C20H12N4NiS8 (space group P-1), at 3 GPa by r²SCAN+D3(BJ) => mean density of states in a window of roughly ±0.4 eV centred on E_F 0.090 states/eV per atom, DOS spin polarization near E_F -13.38 %, max. atomic spin moment m_s 0.246 μ_B